With r2SCAN, we obtain for monoclinic Sn$_{3}$Si$_{7}$ (Cm) an E$_{f}$ of 0.12 eV atom⁻¹.
With HSE06, we obtain for orthorhombic Ti$_{4}$N$_{3}$O (Cmmm) a computed E$_{gap}$ of 0.00 eV.
With rSCAN, we obtain for NbSiC2 (R3m) an atomic volume of 12.2 Å³ per atom.
Calculations on tetragonal HfZrSiO$_{6}$ (I4mm) (using the HfZrTiO$_{6}$ cell parameters) with r2SCAN yield an electron effective mass of 0.28 m_e.